Calculated properties

MgAl2 (space group P-3m1), neutral Mg vacancy, 24-atom cell, Al-rich by PET-MAD-S 1.6 (machine-learned potential) => defect formation enthalpy ΔH$_f$ 0.9 eV
hexagonal YGa$_3$ (space group P6$_3$/mmc), Y$_\text{Ga}^{×}$, Ga-rich limit, 24-atom supercell by DFT (PBEsol) => defect formation enthalpy ΔH$_f$ 3.6 eV
cubic Mo$_6$PtAl (space group Pm$\bar{3}$), V$_\text{Al}^{×}$, relative to the pure elements, supercell of 32 atoms by PET-OMAD-S (machine-learned potential) => defect formation enthalpy ΔH$_f$ 4.0 eV
CdZn2O3 (space group P3m1), neutral Cd vacancy (site 2 of 2), 36-atom cell, from the pure elements by MACE-MPA-0+D3(BJ) (machine-learned potential) => defect formation enthalpy ΔH$_f$ 3.9 eV
indium(III) antimonide-I, V$_\text{In}^{×}$, In-rich limit, 32-atom supercell by r2SCAN+SOC (remark: doubtful: it includes the strain energy of another functional's geometry) => defect formation enthalpy ΔH$_f$ 3.2 eV
trigonal zinc silicon nitride (space group P3m1), V$_\text{Zn}^{×}$, relative to the pure elements, supercell of 36 atoms by PBE+D3(BJ) (remark: doubtful: it includes the strain energy of another functional's geometry) => defect formation enthalpy ΔH$_f$ 3.7 eV
stishovite (silicon dioxide), O$_\text{i}^{×}$, O-rich limit, 48-atom supercell by DFT (PBEsol) => defect formation enthalpy ΔH$_f$ 5.4 eV
tetragonal aluminum arsenide (space group I$\bar{4}$m2), Al$_\text{i}^{×}$, Al-rich chemical potentials, 32 atoms per supercell, biaxial ε$_∥$ = -1% in (001) by revTPSS (remark: doubtful: it includes the strain energy of another functional's geometry) => defect formation enthalpy ΔH$_f$ 3.5 eV
orthorhombic palladium monogermanide, N$_\text{i}^{×}$, Ge-rich limit, 32-atom supercell by DFT (PBEsol) => defect formation enthalpy ΔH$_f$ 2.5 eV
monoclinic Pb$_4$CdSTe$_4$ (space group Cm), Te$_\text{Pb}^{×}$ (site 2 of 4), relative to the pure elements, supercell of 30 atoms by optB88-vdW (remark: doubtful: it includes the strain energy of another functional's geometry) => defect formation enthalpy ΔH$_f$ 2.0 eV
rhombohedral NaLiNb$_2$O$_6$ (space group R3), V$_\text{Na}^{×}$, relative to the pure elements, supercell of 40 atoms by PET-OMat-S (machine-learned potential) => defect formation enthalpy ΔH$_f$ 3.5 eV
orthorhombic Na$_2$CdSiO$_4$ (space group C222$_1$), V$_\text{O}^{×}$ (site 2 of 2), relative to the pure elements, supercell of 32 atoms by DFT (PBEsol) => defect formation enthalpy ΔH$_f$ 4.4 eV
cubic Si$_4$GeC$_3$ (space group P$\bar{4}$3m), Si$_\text{C}^{×}$, relative to the pure elements, supercell of 32 atoms by DFT (PBE) => defect formation enthalpy ΔH$_f$ 0.6 eV
gallium(II) selenide, V$_\text{Se}^{×}$ in a sheet, Se-rich limit, 36-atom supercell by MACE-MPA-0+D3(BJ) (machine-learned potential) => defect formation enthalpy ΔH$_f$ 2.6 eV
monoclinic In$_4$Ga$_3$As$_7$ (space group Cm), V$_\text{In}^{×}$ (site 3 of 4), relative to the pure elements, supercell of 42 atoms by MACE-MPA-0+D3(BJ) (machine-learned potential) => defect formation enthalpy ΔH$_f$ 2.0 eV
tetragonal Na$_2$Re$_2$AsP (space group P4mm), V$_\text{P}^{×}$, (001) biaxial strain ε = +3%, 24-atom cell, relative to the pure elements by DFT (PBE) => defect formation enthalpy ΔH$_f$ 3.6 eV